Simulation summary

r²SCAN+rVV10 predicts that P2Ra2S6 (#164) has a formation energy of -1.3 eV/atom.
r²SCAN+rVV10 predicts that BrI2Li3 (#36) has a volume of 29 Å³/atom.